Task: estimate the HSE06 result for RbS in Pbam.
Answer: calculated min. direct gap 2.85 eV

Task: estimate the HSE06 result for AgFSSr in P4/nmm.
Answer: calculated min. direct gap 2.37 eV

Q: What does HSE06 give for BaHf2O6Sr in Cmcm?
A: The calculated min. direct gap is 5.44 eV.

Q: What does r2SCAN+rVV10 give for CaSbSr in I4/mmm?
A: The calculated min. direct gap is 0.37 eV.